Within HSE06 hybrid DFT, the (001) surface of MgAl2O4 (Cmcm) (ending in half a plane of O over Al, from the bulk band edges) is found to have an ionization potential of 8.3 eV. Within r2SCAN meta-GGA, the Ta_{Hf}-Y_{Hf} complex in HfO2 (hafnium oxide) (Pca2_1, No. 29) is found to have a binding energy (positive if they attract) (Ta_Hf(+1) + Y_Hf(0) → Ta_Hf–Y_Hf(+1)) of 0.13 eV, a binding energy (positive if they attract) (Ta_Hf(+1) + Y_Hf(-1) → Ta_Hf–Y_Hf(0)) of 0.27 eV and a binding energy (positive if they attract) (Ta_Hf(0) + Y_Hf(-1) → Ta_Hf–Y_Hf(-1)) of 0.13 eV. Within HSE06 hybrid DFT, the (101) surface of Hf2NiRuSb2 (hafnium nickel ruthenium antimonide) (I-42d, No. 122) (terminated by HfSb over Ru, HfSb and Ru, from the bulk band edges) is found to have an ionization potential of 4.5 eV. Within r²SCAN with HSE06 band edges, V_{Li} in ScLi2IO6 (R3, No. 146) (3a position, fractional coordinates 0, 0, 0.49, equilibrated with the crystal's decomposition phases) (remark: further charges may be stable) is found to have a formation energy with Fermi level at valence band top (charge +1) of 1.93 eV, a formation energy with Fermi level at valence band top (charge 0) of 1.81 eV and a formation energy with Fermi level at valence band top (charge -1) of 3.01 eV.